DFT results

BaWAs3 (#12), at 4.5 GPa | HSE06 | density of states within about 0.2 eV of the Fermi level 0.224 states/eV per atom
Cu6AlGe (P-6m2) | r2SCAN | density of states within about 0.2 eV of the Fermi level 0.308 states/eV per atom